formula, space group, case, functional, remark, result
cobalt metal, No. 194, "cleavage fracture along a (0001) sheet of He_i defects, 4.78 He atoms/nm² (1 per 4 primitive surface cells), charge-neutral supercell, cleaved between atomic layers 1.98 Å apart, He on the relaxed cleavage surface", DFT-PBEsol, the guest has left the surface, Bader charge of He 0.00 e; magnetic moment of He 0.00 μB
IGZO, No. 160, "point defect Na_{Zn}, modeled as ordered, q = -1 defects at 1E20/cm³, 300 K, single-mode relaxation-time approximation, no phonon scattering by electrons or holes", HSE06 (partly with r²SCAN force constants) + T-matrix and Boltzmann transport, "the same calculation in r2SCAN missed its lab check on dopants that give free carriers; the defect's scattering is probably a little low; the change in the bonds probably reaches beyond the atoms calculated; the real, disordered material conducts heat much less well", phonon mean free path (below which 50% of the heat is carried) 160 nm
"α-quartz SiO2(0001) with a geminal-silanol density of 9.7 nm⁻², plus 4.2 HCl/nm²", -, "recoil ejection of H2O from the surface, COM kick to H2O along the outward normal, E_recoil = 7.016 eV, 1 O-Si bond to slab, group's O at depth 3.30 Å from topmost atom, A_cell = 1.44 nm², T = 0 K, one run", r²SCAN molecular dynamics, "may be off, as the trajectory didn't conserve energy well", gain in potential energy (at 6.47 fs) 1.77 eV; gain in potential energy (at 14.95 fs) 3.48 eV; gain in potential energy (at 33.98 fs) 3.64 eV; gain in potential energy (at 121.77 fs) 5.16 eV; gain in potential energy (at 147.99 fs) 4.85 eV; gain in potential energy (at 173.53 fs) 5.13 eV
near-interface Cu_In in an a-HfO2/a-In3GaZn2O8 stack, -, "0.6 Å into the amorphous In3GaZn2O8 from interface 2, at a site bonded to 6 O, Fermi level at the VBM of amorphous In3GaZn2O8, against fcc Cu and tetragonal In", DFT-r2SCAN, one site in one model; includes a wider rearrangement of the stack; not checked against measurements, formation energy (charge +1) 4.23 eV
NH2/NH-bearing a-Si3N4 + 5.2 HF(ads)/nm² in a rearranged geometry, -, 1.16 nm² supercell, RPBE//r²SCAN+rVV10, "a rebuilt layer, which a real surface needn't reach; one patch of a glass that a learned potential made; the starting surface has a lower form", shift of the vacuum level from the unmodified surface (against the potential deep in the slab) 0.41 eV
clean Au(111), -, "ordered monolayer of the sulfonic acid C8H18O3S (R-SO3H → RSO3* + ½ H2, R = octyl), 1-molecule cell, 3.43 molecules/nm²", optB88-vdW on rev-vdW-DF2 geometries, not checked against measurements; noisy by about 0.05 eV; without the herringbone reconstruction, work function of the uncoated surface 5.48 eV
AlGa3P4, No. 215, "point defect N_{i}, chemically ordered alloy", r²SCAN with HSE06 band edges, a lower state may be missing, transition level above valence band (+1/0) 0.31 eV; transition level below conduction band (+1/0) 1.97 eV; transition level above valence band (0/-1) 1.27 eV; transition level below conduction band (0/-1) 1.01 eV
alpha-Al2O3, R-3c, "Zr on Al's site next to Zr on Al's site, charge +1, spin 1/2, about D3 symmetry, nucleus: Zr with 6 O at 2.02 to 2.16 Å, part of the defect and with the most spin, mean of 2 alike", DFT-HSE06, "hardly checked against measurements for such a metal; much of the isotropic part may be the PAW potential's error; the isotropic part is numerically unsure by about 3 MHz; the orbital term is left out, and may be large; the isotropic part lacks core polarization", isotropic ⁹¹Zr hyperfine coupling a 28.8 MHz